Computed values

PBEsol predicts that the band of the C-H stretch of CH bonded to three Si (one mode per cell) at the reacting site after the step PH3(g) → PH2* + H* (at the two atoms of one dimer (bare Si and bare C)) on adsorbate-free Si(001)-(2x1) (2.4 nm² cell) (remark: the product may have lower forms) has an average length of the bonds undergoing the stretching vibration of 1.109 Å.

r2SCAN+rVV10 predicts that the band of the Si-O stretch of OH bonded to Si (mixed with the motion of the slab's own bonds; bend of OH bonded to Si; the higher in wavenumber of 2 such; one mode per cell) on α-cristobalite SiO₂(101) slab bearing 4.9 single silanols (≡Si-OH) per square nanometer of surface (1.6 nm² cell) has an average length of the bonds undergoing the stretching vibration of 1.629 Å, a bond-parallel Cartesian force constant k∥ between the two bonded atoms of 26.5 eV/Å² and a share of the assigned vibration in the band of 46 %.